Calculated properties

formula  system  functional  remark  result
aqueous cleavage of the Si-O bond of Si(CH3)3-OSi(OH)3 (a cluster model of a silylated oxide or low-k film) by water (helped by NH3)  3 additional explicit water molecules, 1 M etchant, direct pathway without adduct formation  B3LYP-D4/C-PCM  this method missed its lab check  ΔG at 25 °C from the lower to the upper of the two points defining the ωB97M-V barrier 99.9 kJ mol⁻¹
amorphous Ga-Zn oxide (Ga:Zn = 1:2)  Zn atom (with a share of the trapped electrons; neighbours O at 2.07, 2.07 and 2.15 Å; nearest metal Ga at 2.39 Å; 3.21 Å from the defect) at an O vacancy holding one H (charge -1; as H on metal; the missing O was bonded to 2 Ga and 2 Zn; nearest metals Ga at 1.8 Å, Zn at 2.6 Å, Zn at 2.8 Å, Zn at 3.3 Å and Zn at 3.4 Å)  DFT-r2SCAN  such values missed their lab check; a learned potential made the glass; metals trap two of the electrons, and in HSE06 such forms are almost never as stable as charge +1; includes a lasting rearrangement of the glass  ⁶⁷Zn NMR quadrupolar coupling parameter C_Q -24.4 MHz; electric field gradient asymmetry parameter 0.49